{"formula": "substrate-free Hf0.5Zr0.5O2 film 6 cation layers thick, cut parallel to the (110) plane of the tetragonal P42/nmc crystal", "case": "top and bottom each with 2 extra O as peroxide per 26 Å² cell, alternating atomic layers of Hf and Zr, (hkl) in the 3.6 × 3.6 × 5.2 Å setting", "xc": "r2SCAN on r2SCAN+rVV10 geometries", "remark": "not checked against measurements; it may have no barrier to the lower form; only metastable", "γ_surf (mean of both faces, relative to the crystal and free O2 at 0 K) [J/m^2]": 2.14, "total energy referenced to the bulk monoclinic (P21/c) crystal and isolated O2 molecules at T = 0 K [meV per cation]": 699.2, "energy to add oxygen from O2 to the adsorbate-free film as peroxide, per added atom (negative if downhill) [eV]": 0.184, "abs. face-to-face vacuum-level offset [eV]": 0.01}
{"formula": "a free-standing (111) film of 5 cation layers cut from rhombohedral (R3) HfO2", "case": "indexed on a 5.1 × 5.1 × 5.1 Å cell, with 1 × (F⁻ added on the positive face and O replaced by F on the negative face) per 44 Å² cell", "xc": "one-shot HSE06 on r2SCAN+rVV10 orbitals and geometries", "remark": "not checked against measurements; it may have no barrier to the lower form; only metastable", "γ_surf (mean of both faces, relative to the crystal and free HF and H2O at 0 K) [J/m^2]": 0.48, "energy above the monoclinic bulk (space group P21/c), with HF and H2O referenced to the free molecules at 0 K [meV per cation]": 342.5}
{"formula": "isolated slab with 5 metal-atom layers built from bulk P21/c ZrO2 in the (111) orientation", "case": "H2O uptake: 2 per 49 Å² per face", "xc": "r2SCAN on r2SCAN+rVV10 geometries", "remark": "the same calculation in r2SCAN+rVV10 missed its lab check", "γ_surf (mean of both faces, relative to the crystal and free H2O at 0 K) [J/m^2]": 0.34, "energy of adsorption on the initially bare film, per H2O (negative when energetically favoured) [eV]": -1.537}
{"formula": "freestanding (0001)-oriented film of wurtzite AlN (P63mc, 10 cation layers thick)", "case": "2×2 cell, with 1 × (N³⁻ added on the positive face and N³⁻ taken off on the negative face) per 33 Å² cell", "xc": "r2SCAN on r2SCAN+rVV10 geometries", "remark": "not checked against measurements; unsure, as the film's gap is nearly or fully closed in r2SCAN+rVV10", "γ_surf (mean of both faces) [J/m^2]": 3.40, "energy above the bulk wurtzite phase (P63mc) [meV per cation]": 353.8, "energy change relative to the bare film per pair of surface charges added (negative = favorable) [eV]": -2.394, "vacuum level on the side the polarization points toward minus that on the opposite side [eV]": -0.30}